First-principles data

RPBE predicts that B diffusion along the Σ17 (530)[001] symmetric tilt grain boundary in bcc W (remark: the same calculation in r2SCAN missed its lab check) has a segregation energy from its most stable site in bulk W (negative if bound) of -3.60 eV.